{"compound": "magnesium sulfide MgS", "space_group": "R3m", "system": "substitutional Al on the Mg site (Al_{Mg}), site 3a at 0 0 0.22, in the growth that favours it most", "method": "r²SCAN with HSE06 band edges", "remark": "further charges may be stable", "defect formation energy with EF halfway between the VBM and CBM [eV]": -0.50}